Calculations on MoSi2-type Au2Al [I4/mmm] (+1.6% uniaxial strain along [110]) with HSE06 yield an average volume per atom of 16.5 Å³ per atom.
With PBEsol+SOC, we obtain for Ti$_3$TaC$_2$As$_2$ [#156] a DOS near E$_F$ (about ±0.2 eV) of 0.524 states/eV per atom.